DFT results

amorphous HfO2 with 6.7×10¹⁴ OH/cm², reaction C3H7Cl2Si* + H* → C3H8 + Cl2Si* at a full inhibitor layer of trichloro(propyl)silane (bound by Si(nPr)Cl3 + H* → SiC3H7Cl2* + HCl; 2.5 per nm²), slab cell with a surface area of 1.19 nm²; optB88-vdW//r2SCAN+rVV10 (remark: r2SCAN+rVV10 missed its lab check on layers' densities and losses; one patch of a glass that a learned potential made); energy of reaction to the adsorbed products 0.08 eV; reaction energy ΔE, products fully separated 0.63 eV; desorption energy of the gaseous by-product 0.55 eV
Mo (110), bare, reaction Al(iBu)3 → Al(iBu)2* + iBu* (Al(iBu)3 = triisobutylaluminium), in-plane cell area 1.54 nm², pressure of the gas 10 Pa; transition-state theory on optB88-vdW//r2SCAN+rVV10 (remark: r2SCAN+rVV10 missed its lab check on sticking probabilities); log10 of the net turnover frequency in s⁻¹ at 150 °C, neglecting competing reactions 4.3; log10 of the net turnover frequency in s⁻¹ at 250 °C, neglecting competing reactions 4.2; log10 of the net turnover frequency in s⁻¹ at 350 °C, neglecting competing reactions 4.2; log10 of the net turnover frequency in s⁻¹ at 450 °C, neglecting competing reactions 4.1
substrate-free Hf0.5Zr0.5O2 film 6 cation layers thick, cut parallel to the (-111) plane of the monoclinic P21/c crystal, Hf and Zr in alternate planes, bare, doped with 1 Ge for Hf per 44 Å² cell, dopants in the second cation layer; r2SCAN+rVV10 (remark: this method missed its lab check); segregation energy from the film's middle (negative if favorable) -0.042 eV per Ge
amorphous InGaZnO_x (In/Ga/Zn molar ratio 1/1/4), Zn atom (bonded to 4 O; 3.98 Å from the defect) at interstitial H (charge -1; as H on metal; nearest metals Zn at 1.7 Å, Zn at 1.8 Å, Zn at 2.4 Å, Zn at 2.6 Å and Zn at 2.6 Å); r2SCAN meta-GGA (remark: such values missed their lab check; a learned potential made the glass; usually not the lowest form at this charge); C_Q(⁶⁷Zn) -19.2 MHz; η (EFG) 0.76